{"formula": "hydroxylated monoclinic HfO2 (-111) facet with 2.3 terminal OH and 2.3 μ-OH groups per nm²", "case": "surface Hf atom (bonded to 7 O; 1.8 Å below the adsorbate-free surface's top heavy atom) beside intact adsorbed TaCl5, adsorption density 0.76 nm⁻²", "xc": "PBEsol ΔSCF on r2SCAN+rVV10 geometries", "remark": "its lab check passed, but had no case like this; a bond of the surface opens; less sure for a transition metal in a compound", "Hf 4f7/2 chemical shift referenced to the substrate's own Hf 4f7/2 line [eV]": 0.16}